First-principles data

With r²SCAN, we obtain for CeHPt in Cmcm a volume of 16.7 Å³/atom.